DFT results

1. scandium orthoniobate in Cmmm, orthorhombic, [100] axis strained by +1.6%, remaining dimensions unchanged: DFT (LDA) hole effective mass m_h* harmonically averaged over directions 2.014 m0, E_strained − E_unstrained 4.542 meV per atom, tension-positive uniaxial stress 7.702 GPa